First-principles data

Compound & Space group & Case & Method & Result \\
\hline
LiTa$_{3}$O$_{8}$ & P2$_{1}$/c & neutral missing Li atom, Li-rich limit & r2SCAN meta-GGA & unrelaxed formation energy E$_{f}$ 6.40 eV; variation of the total magnetic moment 1 μ_B \\
Hf$_{2}$InC MAX phase & - & neutral missing C atom, C-rich limit & r2SCAN meta-GGA & unrelaxed formation energy E$_{f}$ 3.98 eV \\
monoclinic As2Se3 & P21/c & neutral Se vacancy, site 4e at 0.13 0.62 0.6, Se-rich & r²SCAN+rVV10 & unrelaxed formation energy E$_{f}$ 1.81 eV; variation of the total magnetic moment 0.0 μ_B \\
Ni$_{7}$Ir & Fm$\bar{3}$m & neutral missing Ir atom, Ir-rich limit & r2SCAN meta-GGA & unrelaxed formation energy E$_{f}$ 1.68 eV; variation of the total magnetic moment -0.3 μ_B \\
Ba$_{2}$Ag$_{2}$NiO$_{2}$Se$_{2}$ & I4/mmm & neutral missing Ag atom, Ag-rich limit & r2SCAN meta-GGA & unrelaxed formation energy E$_{f}$ 0.78 eV \\
CaCuSn & Imm2 & neutral missing Ca atom, Wyckoff 2a, (x, y, z) = (0, 0, 0), Ca-rich chemical potentials & r2SCAN meta-GGA & unrelaxed formation energy E$_{f}$ 2.84 eV; variation of the total magnetic moment 0.0 μ_B \\
Sm$_{3}$Ir$_{2}$Si$_{2}$ & Cmcm & neutral missing Ir atom, 4c site (0, 0.32, 0.25), under Ir-rich conditions & r2SCAN meta-GGA & unrelaxed formation energy E$_{f}$ 2.66 eV; net magnetic moment change without the 4f contribution 0.0 μ_B \\
Ruddlesden–Popper Sr$_{3}$Ru$_{2}$O$_{7}$ & Ccce & neutral missing O atom, Wyckoff 16i, x = 0.21, y = 0.15, z = 0.04, oxygen-rich growth & r2SCAN meta-GGA & unrelaxed formation energy E$_{f}$ 4.33 eV; variation of the total magnetic moment 0.0 μ_B \\
NaGeTaO$_{5}$ & C2/c & neutral missing Na atom, Na-rich limit & r2SCAN meta-GGA & unrelaxed formation energy E$_{f}$ 5.97 eV; variation of the total magnetic moment 1 μ_B \\
ScFe$_{6}$Ge$_{4}$ & R$\bar{3}$m & neutral missing Ge atom, 6c site (0, 0, 0.13), under Ge-rich conditions & r2SCAN meta-GGA & unrelaxed formation energy E$_{f}$ 2.26 eV; variation of the total magnetic moment 1 μ_B \\
Nb3Zn3N & Fd-3m & neutral N vacancy, N-rich & r2SCAN meta-GGA & unrelaxed formation energy E$_{f}$ 3.76 eV; variation of the total magnetic moment 0.0 μ_B \\
Zr$_{5}$Ga$_{2}$C$_{3}$ & R$\bar{3}$m & neutral missing Ga atom, Ga-rich limit & r2SCAN meta-GGA & unrelaxed formation energy E$_{f}$ 2.64 eV; variation of the total magnetic moment 0.1 μ_B \\
Sr2Cu3O5 & Cmmm & neutral O vacancy, site 4j at 0 0.2 0.5, O-rich & r2SCAN meta-GGA & unrelaxed formation energy E$_{f}$ 3.00 eV; variation of the total magnetic moment 0.0 μ_B \\
ordered Ga$_{0.5}$Al$_{1.5}$O$_{3}$ & R$\bar{3}$ & neutral missing O atom, 18f (0.01, 0.71, 0.37), under oxygen-rich growth conditions & r2SCAN meta-GGA & unrelaxed formation energy E$_{f}$ 6.85 eV; variation of the total magnetic moment 0.0 μ_B \\
LaBiO$_{4}$ & P2$_{1}$/c & neutral missing O atom, Wyckoff 4e, x = 0.43, y = 0.1, z = 0.81, oxygen-rich growth conditions & r2SCAN meta-GGA & unrelaxed formation energy E$_{f}$ 2.13 eV; variation of the total magnetic moment 0.0 μ_B \\
EuPdP & P6$_{3}$/mmc & neutral missing Pd atom, Pd-rich limit & r2SCAN meta-GGA & unrelaxed formation energy E$_{f}$ 1.45 eV; variation of the total magnetic moment 0.2 μ_B \\